First-principles data

Fr3HF2 (P-3m1) by HSEsol → calculated bandgap energy 3.5 eV
Sn2Ca3GeF18 (R32), keeping the Sr3Sn2GeF18 lattice by GW (G0W0@r2SCAN) → calculated bandgap energy 9.8 eV
Hg2PdK2Cl8 (C2/m) by rVV10 → E_form -1.2 eV atom⁻¹
HfZr4SiN2 (P-6m2) by r2SCAN → E_form -1.1 eV atom⁻¹
RuIr5Ta2Ge4 (I4/mmm), (001) biaxial strain, ε = +0.8% by PBEsol → calculated bandgap energy 0.0 eV
thoreaulite (SnTa2O6), under 10 GPa by r2SCAN → hole effective mass m_h* harmonically averaged over directions 1.078 m0
V2SnS5Te (P3m1), (0001) in-plane biaxial strain of +1.5%, no out-of-plane cell relaxation by r2SCAN+D3(BJ) → magnetic moment 0.2 μB per atom
Na6CuS4 (P63mc) by PET-OMat-S (machine-learned potential) → E_form -0.9 eV atom⁻¹
ZnHg2Mg3Te6 (Cm), keeping the Cd3Hg2ZnTe6 lattice by LDA → calculated E_g^dir 0.808 eV
AgCo7 (P-6m2), uniaxially strained by +2.4% along [11-20], zero transverse strain by PBEsol (remark: doubtful) → energy difference ΔE with respect to the unstrained lattice 5.634 meV per atom
Rb2Pt3S4 (Fmmm), -3% biaxial strain in the (001) plane, other dimensions held by PBEsol (remark: without LO-TO splitting) → top zone-centre optical mode 393 cm⁻¹
Mn2PbF6 (P-31m), spins antiparallel between neighbouring (11-20) planes by SCAN+rVV10 → highest spin magnetic moment among all atomic sites 4.594 μ_B, total energy relative to the ferromagnetically initialized calculation 3.61 meV per Mn atom
C10H7Sb3 (P-1) by rVV10 → min. optical phonon freq. at Γ (imag. as negative) 22.31 cm⁻¹
Au2Lu (P6/mmm), +3.6% [0001] uniaxial strain by OFR2 → calculated bandgap energy 0.0 eV
chalcopyrite CuInS2 (I-42d), at 6 GPa by EV93 → calculated bandgap energy 0.8 eV; vs expt.: CuInS2 (tetragonal, I-42d) at ambient pressure: band gap = 1.5 eV (direct)
W2Nb2S7Te (P3m1) by LDA (remark: doubtful: it includes the strain energy of another functional's geometry) → E_form -1.0 eV atom⁻¹
gold(III) chloride (P2_1/c) by DD-PBE0 → calculated bandgap energy 3.3 eV
Re2Mo2S7Te (Pm) by rVV10 → min. optical phonon freq. at Γ (imag. as negative) 24.72 cm⁻¹
Ge2Ga2S5 (P-3m1) by r2SCAN → mean density of states in a window of roughly ±0.2 eV centred on E_F 0.096 states/eV per atom
MnGa2SbO8 (Cmmm), at 5 GPa by HSE06 → magnetic moment 0.2 μB per atom
ZrAg3KSe2S2 (Cmm2), (001) biaxial strain, ε = +3% by r2SCAN → calculated E_g^dir 2.124 eV
YLiO2 (P4/nmm), keeping the LiBiO2 lattice by LDA → electron effective mass 0.57 m0
HgN4H8Cl2 (C2/m) by LAK → hole effective mass m_h* harmonically averaged over directions 1.966 m0
Ni4PdTi (F-43m) by EAM (force field) → B_0 152 GPa
Zr2ZnMgP4O16 (C2/m) by r2SCAN → volumetric mass density 3.790 g/cm3, avg. NN distance r_NN 1.603 Å, unit-cell edge length a 15.19 Å, b 5.336 Å, c 8.031 Å, interaxial angle β in the conventional cell 118.6 °
sodium aurate (C2/m) by HSE06 (remark: doubtful: it includes the strain energy of another functional's geometry) → E_form -0.7 eV atom⁻¹
Ga3Pd4MgCa2 (P-4m2) by r2SCAN+SOC → volume 19 Å³ per atom
Ga2S2Te (R-3m), (0001) biaxial strain, ε = -3% by HSE12 → calculated bandgap energy 0.0 eV
Cu3AlPt2TaTi (Pmm2) by HSE06 (remark: doubtful: it includes the strain energy of another functional's geometry) → E_form -0.4 eV atom⁻¹
B2 InRh, +0.5% [111] uniaxial strain by r2SCAN → calculated bandgap energy 0.0 eV
NiTiSi3 (Cmmm) by PBEsol → B_0 152 GPa
Cr5Ta (Cmmm), keeping the VCr5 lattice by HSE06 → mean density of states in a window of roughly ±0.2 eV centred on E_F 0.415 states/eV per atom